Relaxed structures from a DFT study of In on Cd's site in CdTe (F-43m)

They can include metastable forms and reference structures, such as a clean host or a free molecule. Learned potentials proposed many of the starting structures, and made any amorphous part.

A periodic cell (Cd127InTe128, charge +1), relaxed in HSE06:
256
Lattice="-13.1276 13.1276 13.1276 13.1276 -13.1276 13.1276 13.1276 13.1276 -13.1276" pbc="T T T"
Te 14.756 11.496 -11.497
Cd 13.083 9.82 -9.821
Cd 9.823 13.084 -9.824
Te 8.203 8.202 -8.202
Te 14.77 8.213 -8.213
Te 11.487 11.487 -8.189
Te 8.215 14.769 -8.216
Cd 6.56 6.56 -6.56
Cd 13.125 6.565 -6.565
Cd 6.567 13.126 -6.567
Cd 9.835 9.835 -6.549
Te 8.202 4.921 -4.921
Te 14.769 4.927 -4.927
Te 4.921 8.203 -4.921
Te 11.488 8.203 -4.92
Te 8.203 11.488 -4.921
Te 4.928 14.769 -4.928
Cd 6.57 3.279 -3.279
Cd 13.127 3.285 -3.284
Cd 19.676 3.293 -3.293
Cd 3.279 6.572 -3.279
Cd 9.844 6.561 -3.279
Cd 16.406 6.566 -3.283
Cd 6.561 9.845 -3.28
Cd 13.125 9.843 -3.274
Cd 3.285 13.128 -3.285
Cd 9.843 13.126 -3.274
Cd 6.566 16.408 -3.283
Cd 3.293 19.676 -3.293
Te 1.627 1.63 -1.628
Te 8.213 1.643 -1.642
Te 14.765 1.643 -1.642
Te 21.316 1.64 -1.64
Te 4.912 4.913 -1.642
Te 11.488 4.924 -1.642
Te 18.048 4.925 -1.639
Te 1.642 8.215 -1.643
Te 8.2 8.2 -1.641
Te 14.769 8.204 -1.639
Te 4.924 11.489 -1.642
Te 11.484 11.485 -1.638
Te 1.642 14.765 -1.642
Te 8.204 14.77 -1.639
Te 4.924 18.048 -1.639
Te 1.639 21.315 -1.639
In -0.001 -0.001 0.002
Cd 6.591 0 0.001
Cd 13.127 0 0.001
Cd 19.663 0 0
Cd 3.303 3.305 0.043
Cd 9.853 3.285 0.003
Cd 16.401 3.285 -0.002
Cd 0 6.593 0
Cd 6.56 6.561 0.001
Cd 13.127 6.564 0.001
Cd 9.842 9.842 0
Cd 3.285 9.854 0.003
Cd 0 13.127 0.001
Cd 6.564 13.128 0
Cd 3.284 16.401 -0.002
Cd 0 19.662 0
Te 8.213 -1.642 1.643
Te 14.765 -1.643 1.643
Te 21.315 -1.641 1.641
Te 4.938 1.64 1.64
Te 11.489 1.643 1.643
Te 18.041 1.643 1.643
Te 1.639 4.94 1.64
Te 8.206 4.925 1.64
Te 14.766 4.924 1.642
Te -1.643 8.214 1.643
Te 4.924 8.207 1.64
Te 11.485 8.204 1.64
Te 1.642 11.49 1.643
Te 8.203 11.486 1.639
Te -1.644 14.765 1.644
Te 4.924 14.767 1.642
Te 1.642 18.041 1.643
Te -1.641 21.314 1.64
Cd 6.57 -3.279 3.28
Cd 13.127 -3.285 3.286
Cd 19.676 -3.293 3.293
Cd 3.302 0.042 3.303
Cd 9.853 0.003 3.285
Cd 16.401 -0.002 3.285
Cd 0.042 3.303 3.303
Cd 6.578 3.293 3.293
Cd 13.127 3.286 3.286
Cd 19.684 3.279 3.279
Cd -3.279 6.572 3.279
Cd 3.292 6.579 3.293
Cd 9.847 6.567 3.283
Cd 16.41 6.562 3.28
Cd 6.566 9.848 3.283
Cd 13.129 9.843 3.274
Cd 0.002 9.854 3.285
Cd -3.286 13.128 3.287
Cd 3.285 13.127 3.286
Cd 9.843 13.13 3.274
Cd -0.003 16.401 3.285
Cd 6.561 16.41 3.28
Cd -3.294 19.675 3.293
Cd 3.279 19.684 3.28
Te 8.202 -4.921 4.921
Te 14.769 -4.927 4.928
Te 4.912 -1.642 4.913
Te 11.488 -1.642 4.924
Te 18.048 -1.639 4.925
Te 1.64 1.64 4.938
Te 8.206 1.64 4.925
Te 14.767 1.643 4.924
Te -1.642 4.913 4.911
Te 4.925 4.925 4.925
Te 11.485 4.928 4.928
Te 18.052 4.921 4.921
Te -4.922 8.203 4.921
Te 1.639 8.207 4.925
Te 8.206 8.207 4.926
Te 14.766 8.203 4.921
Te -1.643 11.488 4.925
Te 4.927 11.486 4.928
Te 11.484 11.485 4.914
Te -4.929 14.769 4.929
Te 1.642 14.766 4.924
Te 8.203 14.767 4.921
Te -1.64 18.048 4.925
Te 4.921 18.052 4.921
Cd 6.559 -6.56 6.56
Cd 13.126 -6.566 6.567
Cd 3.279 -3.279 6.571
Cd 9.844 -3.279 6.561
Cd 16.407 -3.283 6.566
Cd 0 0 6.591
Cd 6.561 0.001 6.561
Cd 13.127 0 6.564
Cd -3.279 3.279 6.57
Cd 3.292 3.292 6.578
Cd 9.847 3.283 6.566
Cd 16.41 3.28 6.562
Cd -6.561 6.56 6.56
Cd 0 6.561 6.561
Cd 6.567 6.568 6.568
Cd 13.128 6.566 6.567
Cd -3.28 9.845 6.562
Cd 3.282 9.848 6.567
Cd 9.848 9.849 6.558
Cd -6.568 13.127 6.568
Cd -0.001 13.127 6.565
Cd 6.566 13.129 6.567
Cd -3.284 16.407 6.567
Cd 3.279 16.41 6.562
Te 8.202 -8.203 8.203
Te 14.769 -8.214 8.215
Te 4.921 -4.921 8.203
Te 11.488 -4.92 8.203
Te 1.642 -1.643 8.214
Te 8.199 -1.641 8.2
Te 14.77 -1.639 8.204
Te -1.643 1.642 8.213
Te 4.924 1.64 8.207
Te 11.485 1.639 8.204
Te -4.921 4.921 8.202
Te 1.639 4.925 8.206
Te 8.206 4.925 8.207
Te 14.767 4.921 8.203
Te -8.203 8.203 8.203
Te -1.642 8.2 8.2
Te 4.925 8.207 8.207
Te 11.485 8.214 8.215
Te -4.922 11.488 8.204
Te 1.639 11.485 8.204
Te 8.215 11.486 8.216
Te -8.217 14.77 8.217
Te -1.64 14.77 8.204
Te 4.92 14.767 8.203
Cd 13.083 -9.822 9.823
Cd 9.834 -6.548 9.834
Cd 6.561 -3.279 9.845
Cd 13.125 -3.273 9.843
Cd 9.842 0 9.843
Cd 6.565 3.283 9.848
Cd 13.13 3.273 9.843
Cd -3.28 6.562 9.844
Cd 3.283 6.566 9.848
Cd 9.848 6.556 9.849
Cd -6.549 9.835 9.836
Cd -0.001 9.842 9.842
Cd 6.557 9.849 9.85
Cd 13.172 9.821 9.822
Cd -9.826 13.084 9.825
Cd -3.275 13.125 9.844
Cd 3.273 13.13 9.843
Cd 9.824 13.17 9.824
Cd 3.284 0.002 9.854
Cd 0.002 3.285 9.853
Te 11.487 -8.187 11.488
Te 8.203 -4.92 11.488
Te 4.923 -1.642 11.489
Te 11.484 -1.638 11.485
Te 1.642 1.643 11.489
Te 8.203 1.639 11.486
Te -1.643 4.924 11.488
Te 4.927 4.928 11.486
Te 11.484 4.913 11.485
Te -4.921 8.203 11.488
Te 1.639 8.204 11.485
Te 8.215 8.214 11.486
Te -8.19 11.488 11.489
Te -1.639 11.485 11.485
Te 4.914 11.485 11.485
Te 11.498 11.496 11.498
Cd 9.82 -9.82 13.083
Cd 6.566 -6.566 13.126
Cd 3.285 -3.285 13.128
Cd 9.842 -3.273 13.125
Cd -0.001 0 13.127
Cd 6.563 0 13.128
Cd -3.286 3.286 13.128
Cd 3.285 3.285 13.127
Cd 9.842 3.273 13.131
Cd -6.567 6.566 13.127
Cd -0.001 6.564 13.127
Cd 6.566 6.566 13.129
Cd -9.823 9.822 13.085
Cd -3.274 9.843 13.125
Cd 3.273 9.843 13.13
Cd 9.823 9.823 13.172
Te 11.496 -11.497 14.756
Te 8.214 -8.214 14.771
Te 4.927 -4.927 14.769
Te 1.642 -1.642 14.766
Te 8.203 -1.639 14.77
Te -1.643 1.643 14.765
Te 4.923 1.642 14.767
Te -4.928 4.928 14.769
Te 1.641 4.924 14.767
Te 8.202 4.92 14.767
Te -8.215 8.214 14.771
Te -1.64 8.204 14.77
Te 4.92 8.203 14.768
Cd 6.565 -3.283 16.408
Cd 3.284 -0.002 16.402
Cd -0.003 3.285 16.401
Cd 6.561 3.279 16.411
Cd -3.283 6.566 16.407
Cd 3.279 6.561 16.411
Te 4.924 -1.639 18.049
Te 1.642 1.643 18.042
Te -1.64 4.925 18.049
Te 4.92 4.921 18.053
Cd 3.292 -3.293 19.676
Cd -0.001 0.001 19.663
Cd -3.293 3.293 19.676
Cd 3.279 3.279 19.685
Te 1.639 -1.639 21.315
Te -1.641 1.641 21.317

A periodic cell (Cd127InTe128, charge +1), relaxed in DD-r2SCAN (13.3% exact exchange):
256
Lattice="-13.0835 13.0835 13.0835 13.0835 -13.0835 13.0835 13.0835 13.0835 -13.0835" pbc="T T T"
Cd 13.04 9.79 -9.79
Cd 9.789 13.041 -9.79
Te 8.176 8.176 -8.177
Te 14.721 8.187 -8.188
Te 11.449 11.45 -8.161
Te 8.187 14.721 -8.188
Cd 6.539 6.539 -6.539
Cd 13.083 6.545 -6.545
Cd 9.802 9.803 -6.527
Cd 6.544 13.084 -6.545
Te 8.175 4.906 -4.906
Te 14.72 4.911 -4.911
Te 4.905 8.176 -4.906
Te 11.45 8.176 -4.905
Te 8.175 11.45 -4.905
Te 4.911 14.72 -4.911
Cd 6.55 3.269 -3.269
Cd 13.084 3.275 -3.275
Cd 19.61 3.281 -3.281
Cd 9.812 6.54 -3.269
Cd 16.352 6.544 -3.271
Cd 3.268 6.55 -3.269
Cd 6.539 9.813 -3.269
Cd 13.081 9.81 -3.262
Cd 3.274 13.084 -3.275
Cd 9.809 13.081 -3.262
Cd 6.543 16.353 -3.271
Cd 3.28 19.61 -3.281
Te 1.625 1.625 -1.625
Te 8.186 1.638 -1.638
Te 14.715 1.637 -1.637
Te 21.244 1.634 -1.634
Te 4.895 4.896 -1.638
Te 11.45 4.907 -1.637
Te 17.988 4.908 -1.633
Te 1.637 8.186 -1.638
Te 8.172 8.172 -1.637
Te 14.72 8.176 -1.634
Te 11.446 11.446 -1.632
Te 4.907 11.45 -1.637
Te 1.637 14.716 -1.637
Te 8.176 14.721 -1.633
Te 4.907 17.988 -1.633
Te 1.633 21.245 -1.634
In -0.001 0 0
Cd 6.57 0 0
Cd 13.083 0 0
Cd 19.596 0 0
Cd 3.293 3.294 0.043
Cd 9.821 3.274 0.002
Cd 16.345 3.274 -0.002
Cd 6.538 6.539 0
Cd 13.083 6.542 0
Cd -0.001 6.571 0
Cd 3.273 9.821 0.002
Cd 9.808 9.809 -0.001
Cd 0 13.084 0
Cd 6.541 13.083 0
Cd 3.273 16.346 -0.002
Cd 0 19.596 0
Te 1.625 -1.625 1.625
Te 8.186 -1.637 1.638
Te 14.715 -1.637 1.637
Te 21.244 -1.634 1.634
Te -1.626 1.625 1.625
Te 4.922 1.634 1.634
Te 11.451 1.637 1.637
Te 17.98 1.637 1.637
Te 1.633 4.922 1.634
Te 8.178 4.908 1.633
Te 14.716 4.907 1.637
Te -1.638 8.186 1.637
Te 4.907 8.179 1.633
Te 11.446 8.176 1.633
Te 8.176 11.446 1.633
Te 1.637 11.451 1.637
Te -1.638 14.716 1.637
Te 4.907 14.717 1.637
Te 1.637 17.981 1.637
Te -1.634 21.245 1.634
Cd 6.549 -3.269 3.269
Cd 13.084 -3.275 3.275
Cd 19.61 -3.281 3.281
Cd 3.293 0.043 3.294
Cd 9.82 0.002 3.274
Cd 16.345 -0.002 3.274
Cd 0.042 3.294 3.294
Cd 6.556 3.281 3.281
Cd 13.082 3.275 3.275
Cd 19.616 3.269 3.269
Cd 9.814 6.544 3.271
Cd 16.354 6.54 3.269
Cd -3.269 6.55 3.269
Cd 3.28 6.557 3.281
Cd 0.002 9.821 3.274
Cd 6.543 9.814 3.271
Cd 13.085 9.81 3.262
Cd -3.275 13.084 3.275
Cd 3.275 13.083 3.275
Cd 9.809 13.086 3.262
Cd -0.003 16.346 3.274
Cd 6.539 16.354 3.269
Cd -3.281 19.611 3.281
Cd 3.268 19.617 3.269
Te 8.175 -4.906 4.906
Te 14.72 -4.911 4.911
Te 4.895 -1.638 4.896
Te 11.449 -1.637 4.907
Te 17.988 -1.633 4.908
Te 1.633 1.634 4.922
Te 8.178 1.633 4.908
Te 14.716 1.637 4.907
Te -1.639 4.896 4.896
Te 4.907 4.907 4.907
Te 11.446 4.911 4.911
Te 17.991 4.906 4.905
Te -4.906 8.176 4.905
Te 1.632 8.179 4.908
Te 8.177 8.178 4.908
Te 14.716 8.176 4.905
Te 4.911 11.446 4.911
Te 11.445 11.446 4.897
Te -1.638 11.45 4.907
Te -4.912 14.721 4.911
Te 1.637 14.717 4.907
Te 8.175 14.716 4.905
Te -1.633 17.988 4.908
Te 4.905 17.991 4.906
Cd 6.539 -6.539 6.539
Cd 13.083 -6.545 6.545
Cd 9.812 -3.269 6.54
Cd 16.352 -3.271 6.544
Cd 6.538 0 6.539
Cd 13.083 0 6.542
Cd -3.269 3.269 6.55
Cd 9.814 3.271 6.544
Cd 16.354 3.269 6.54
Cd -6.54 6.539 6.539
Cd -0.001 6.539 6.538
Cd 6.544 6.544 6.544
Cd 13.083 6.545 6.545
Cd -3.27 9.812 6.54
Cd 3.271 9.814 6.544
Cd 9.814 9.815 6.533
Cd -6.545 13.084 6.545
Cd -0.001 13.083 6.542
Cd 6.544 13.083 6.545
Cd -3.272 16.353 6.543
Cd 3.269 16.354 6.54
Cd 3.268 -3.269 6.55
Cd 0 0 6.571
Cd 3.28 3.281 6.556
Te 8.176 -8.176 8.176
Te 14.721 -8.188 8.187
Te 4.905 -4.906 8.176
Te 11.45 -4.905 8.176
Te 1.637 -1.638 8.186
Te 8.172 -1.637 8.172
Te 14.72 -1.633 8.176
Te -1.638 1.638 8.186
Te 4.907 1.633 8.179
Te 11.446 1.633 8.176
Te -4.906 4.906 8.176
Te 1.632 4.908 8.179
Te 8.177 4.908 8.178
Te 14.716 4.905 8.176
Te -8.177 8.176 8.176
Te -1.638 8.172 8.172
Te 4.907 8.178 8.178
Te 11.445 8.187 8.187
Te 1.633 11.446 8.176
Te 8.187 11.445 8.188
Te -4.905 11.451 8.176
Te -8.188 14.722 8.187
Te -1.634 14.721 8.176
Te 4.904 14.716 8.176
Cd 13.04 -9.79 9.79
Cd 9.802 -6.527 9.803
Cd 6.539 -3.269 9.813
Cd 13.081 -3.262 9.81
Cd 3.273 0.002 9.821
Cd 9.808 -0.001 9.809
Cd 0.002 3.274 9.821
Cd 6.543 3.271 9.814
Cd 13.085 3.262 9.81
Cd -3.27 6.54 9.812
Cd 3.27 6.544 9.814
Cd 9.814 6.533 9.815
Cd -6.528 9.803 9.803
Cd -0.002 9.809 9.809
Cd 6.533 9.815 9.815
Cd 13.126 9.79 9.79
Cd -9.79 13.041 9.79
Cd -3.263 13.081 9.81
Cd 3.262 13.086 9.81
Cd 9.789 13.126 9.79
Te 11.449 -8.161 11.45
Te 11.446 -1.632 11.446
Te 8.175 1.633 11.447
Te 4.91 4.911 11.447
Te 11.445 4.897 11.446
Te 1.633 8.176 11.447
Te 8.187 8.187 11.445
Te -8.162 11.45 11.45
Te -1.633 11.446 11.446
Te 4.897 11.446 11.446
Te 8.175 -4.905 11.45
Te 4.907 -1.637 11.45
Te 1.637 1.637 11.451
Te -1.638 4.907 11.45
Te -4.905 8.176 11.45
Te 11.458 11.458 11.458
Cd 9.789 -9.79 13.041
Cd -9.79 9.79 13.041
Cd 6.544 -6.545 13.084
Cd 3.274 -3.275 13.084
Cd 9.809 -3.262 13.081
Cd -0.001 0 13.083
Cd 6.541 0 13.084
Cd -3.275 3.275 13.084
Cd 3.274 3.275 13.083
Cd 9.809 3.262 13.086
Cd -6.545 6.545 13.084
Cd -0.001 6.542 13.084
Cd 6.544 6.545 13.083
Cd -3.263 9.81 13.081
Cd 3.262 9.81 13.086
Cd 9.789 9.79 13.126
Te 8.187 -8.188 14.722
Te 4.911 -4.911 14.72
Te 1.637 -1.637 14.716
Te 8.175 -1.633 14.72
Te -1.638 1.637 14.716
Te 4.907 1.637 14.717
Te -4.912 4.911 14.721
Te 1.636 4.908 14.717
Te 8.175 4.905 14.716
Te -8.188 8.187 14.722
Te -1.634 8.176 14.721
Te 4.904 8.176 14.717
Cd 3.273 -0.002 16.346
Cd -0.003 3.274 16.346
Cd 6.543 -3.271 16.352
Cd 6.539 3.269 16.354
Cd -3.272 6.544 16.353
Cd 3.268 6.54 16.355
Te 4.907 -1.633 17.988
Te 1.637 1.638 17.981
Te -1.634 4.908 17.988
Te 4.905 4.906 17.991
Cd 3.28 -3.281 19.61
Cd -0.001 0 19.596
Cd -3.281 3.281 19.611
Cd 3.268 3.269 19.617
Te 1.633 -1.634 21.245
Te -1.634 1.634 21.245

A periodic cell (Cd127InTe128, charge +1), relaxed in r2SCAN:
256
Lattice="-13.1149 13.1149 13.1149 13.1149 -13.1149 13.1149 13.1149 13.1149 -13.1149" pbc="T T T"
Cd 13.071 9.813 -9.813
Cd 9.812 13.072 -9.813
Te 8.195 8.196 -8.196
Te 14.757 8.206 -8.207
Te 11.476 11.477 -8.18
Te 8.206 14.757 -8.206
Cd 6.554 6.555 -6.555
Cd 13.114 6.561 -6.561
Cd 6.56 13.115 -6.561
Cd 9.825 9.826 -6.543
Te 8.195 4.918 -4.918
Te 14.755 4.923 -4.923
Te 4.917 8.196 -4.918
Te 11.477 8.195 -4.917
Te 8.195 11.478 -4.916
Te 4.922 14.756 -4.923
Cd 6.566 3.277 -3.277
Cd 13.115 3.283 -3.283
Cd 19.657 3.289 -3.289
Cd 3.276 6.566 -3.277
Cd 9.835 6.556 -3.277
Cd 16.391 6.559 -3.279
Cd 6.555 9.836 -3.277
Cd 13.112 9.833 -3.27
Cd 3.282 13.116 -3.283
Cd 9.833 13.112 -3.27
Cd 6.559 16.392 -3.279
Cd 3.288 19.658 -3.289
Te 1.632 1.633 -1.633
Te 8.206 1.642 -1.642
Te 14.75 1.641 -1.641
Te 21.294 1.638 -1.638
Te 4.908 4.909 -1.643
Te 11.477 4.919 -1.641
Te 18.031 4.92 -1.637
Te 1.641 8.206 -1.642
Te 8.191 8.192 -1.641
Te 14.755 8.196 -1.637
Te 4.919 11.478 -1.641
Te 11.473 11.474 -1.636
Te 1.641 14.751 -1.641
Te 8.195 14.756 -1.637
Te 4.919 18.031 -1.637
Te 1.637 21.295 -1.638
In 0 0 0
Cd 6.586 0 0
Cd 13.114 0 0
Cd 19.642 0 0
Cd 3.302 3.302 0.043
Cd 9.844 3.282 0.002
Cd 16.384 3.282 -0.002
Cd -0.001 6.587 0
Cd 6.554 6.554 0
Cd 13.114 6.557 0
Cd 3.281 9.845 0.002
Cd 9.831 9.832 -0.001
Cd -0.001 13.115 0
Cd 6.557 13.115 0
Cd 3.281 16.385 -0.002
Cd -0.001 19.643 0
Te 1.632 -1.633 1.633
Te 8.206 -1.642 1.641
Te 14.75 -1.641 1.641
Te 21.294 -1.638 1.638
Te -1.633 1.633 1.633
Te 4.934 1.638 1.638
Te 11.478 1.641 1.641
Te 18.023 1.642 1.642
Te 1.637 4.935 1.638
Te 8.198 4.919 1.637
Te 14.752 4.919 1.641
Te -1.642 8.206 1.642
Te 4.919 8.199 1.637
Te 11.473 8.196 1.637
Te 1.641 11.479 1.641
Te 8.195 11.474 1.637
Te -1.642 14.751 1.641
Te 4.919 14.752 1.641
Te 1.641 18.024 1.641
Te -1.638 21.295 1.638
Cd 6.566 -3.277 3.277
Cd 13.115 -3.283 3.283
Cd 19.657 -3.289 3.289
Cd 3.302 0.043 3.302
Cd 9.844 0.002 3.281
Cd 16.384 -0.002 3.281
Cd 0.042 3.302 3.302
Cd 6.572 3.289 3.289
Cd 13.114 3.283 3.283
Cd 19.663 3.277 3.277
Cd -3.277 6.566 3.277
Cd 3.288 6.572 3.289
Cd 9.837 6.559 3.279
Cd 16.393 6.556 3.277
Cd 0.002 9.845 3.281
Cd 6.559 9.838 3.279
Cd 13.117 9.833 3.27
Cd -3.283 13.116 3.283
Cd 3.282 13.114 3.283
Cd 9.833 13.117 3.27
Cd -0.003 16.385 3.281
Cd 6.555 16.394 3.277
Cd -3.289 19.658 3.289
Cd 3.276 19.664 3.277
Te 8.195 -4.918 4.917
Te 14.755 -4.923 4.923
Te 4.908 -1.642 4.908
Te 11.477 -1.641 4.919
Te 18.03 -1.637 4.919
Te 1.637 1.638 4.935
Te 8.198 1.637 4.92
Te 14.751 1.641 4.919
Te -1.643 4.908 4.909
Te 4.918 4.919 4.919
Te 11.473 4.923 4.923
Te 18.033 4.917 4.917
Te -4.918 8.196 4.917
Te 1.636 8.199 4.919
Te 8.197 8.197 4.919
Te 14.751 8.195 4.916
Te -1.641 11.478 4.919
Te 4.922 11.474 4.923
Te 11.473 11.473 4.909
Te -4.923 14.756 4.923
Te 1.64 14.752 4.919
Te 8.195 14.752 4.916
Te -1.638 18.031 4.919
Te 4.917 18.034 4.917
Cd 9.837 9.838 6.549
Cd 6.554 -6.555 6.555
Cd 13.114 -6.56 6.56
Cd 3.276 -3.277 6.566
Cd 9.835 -3.277 6.556
Cd 16.391 -3.279 6.559
Cd 0 0 6.587
Cd 6.554 0 6.554
Cd 13.114 0 6.557
Cd -3.277 3.277 6.566
Cd 3.288 3.289 6.572
Cd 9.838 3.279 6.559
Cd 16.393 3.277 6.555
Cd -6.555 6.555 6.555
Cd 0 6.554 6.554
Cd 6.559 6.56 6.56
Cd 13.115 6.56 6.56
Cd -3.277 9.836 6.555
Cd 3.278 9.838 6.559
Cd -6.561 13.115 6.56
Cd 0 13.115 6.557
Cd 6.56 13.115 6.56
Cd -3.279 16.392 6.559
Cd 3.276 16.394 6.555
Te 8.195 -8.196 8.196
Te 14.757 -8.206 8.206
Te 4.917 -4.918 8.196
Te 11.477 -4.916 8.195
Te 1.641 -1.642 8.206
Te 8.192 -1.641 8.192
Te 14.755 -1.637 8.196
Te -1.642 1.641 8.206
Te 4.919 1.637 8.199
Te 11.473 1.637 8.196
Te -4.918 4.917 8.196
Te 1.636 4.919 8.198
Te 8.197 4.919 8.197
Te 14.751 4.916 8.195
Te -8.196 8.196 8.196
Te -1.641 8.192 8.192
Te 4.919 8.197 8.197
Te 11.472 8.206 8.206
Te -4.917 11.478 8.195
Te 1.637 11.474 8.196
Te 8.206 11.472 8.206
Te -8.207 14.757 8.206
Te -1.638 14.756 8.195
Te 4.916 14.752 8.195
Cd 13.071 -9.813 9.812
Cd 9.826 -6.543 9.826
Cd 6.555 -3.277 9.836
Cd 13.112 -3.27 9.833
Cd 3.281 0.002 9.845
Cd 9.832 -0.001 9.832
Cd 0.002 3.281 9.845
Cd 6.559 3.279 9.838
Cd 13.117 3.27 9.833
Cd 9.837 6.549 9.838
Cd -3.277 6.555 9.836
Cd 3.278 6.559 9.838
Cd -6.543 9.826 9.826
Cd -0.001 9.832 9.832
Cd 6.548 9.838 9.838
Cd 13.157 9.813 9.813
Cd -9.813 13.072 9.813
Cd -3.271 13.113 9.833
Cd 3.269 13.117 9.833
Cd 9.812 13.158 9.813
Te 11.476 -8.18 11.477
Te 8.195 -4.916 11.478
Te 4.919 -1.641 11.478
Te 11.473 -1.636 11.474
Te 1.641 1.641 11.479
Te 8.195 1.637 11.474
Te -1.641 4.919 11.478
Te 4.922 4.923 11.474
Te 11.473 4.909 11.473
Te -4.917 8.195 11.478
Te 1.637 8.196 11.474
Te 8.206 8.206 11.472
Te -8.18 11.477 11.477
Te -1.637 11.474 11.473
Te 4.908 11.473 11.473
Te 11.482 11.482 11.482
Cd 9.812 -9.813 13.072
Cd 6.56 -6.561 13.115
Cd 3.282 -3.283 13.116
Cd 9.833 -3.27 13.113
Cd -0.001 0 13.115
Cd 6.557 0 13.115
Cd -3.283 3.283 13.116
Cd 3.282 3.283 13.114
Cd 9.833 3.27 13.117
Cd -6.561 6.56 13.114
Cd -0.001 6.557 13.115
Cd 6.56 6.56 13.115
Cd -9.813 9.813 13.072
Cd -3.271 9.833 13.112
Cd 3.269 9.833 13.117
Cd 9.812 9.813 13.158
Te 8.206 -8.206 14.757
Te 4.922 -4.923 14.756
Te 1.641 -1.641 14.751
Te 8.195 -1.637 14.756
Te -1.642 1.641 14.751
Te 4.919 1.641 14.752
Te -4.923 4.923 14.756
Te 1.64 4.919 14.752
Te 8.195 4.916 14.752
Te -8.207 8.206 14.757
Te -1.638 8.196 14.756
Te 4.916 8.195 14.752
Cd 6.559 -3.279 16.392
Cd 3.281 -0.002 16.385
Cd -0.003 3.281 16.385
Cd 6.555 3.277 16.394
Cd -3.279 6.559 16.392
Cd 3.276 6.556 16.394
Te 4.919 -1.637 18.031
Te 1.641 1.642 18.023
Te -1.638 4.919 18.031
Te 4.917 4.918 18.034
Cd -0.001 0 19.643
Cd 3.288 -3.289 19.657
Cd -3.289 3.289 19.657
Cd 3.276 3.277 19.664
Te 1.637 -1.638 21.295
Te -1.639 1.638 21.295
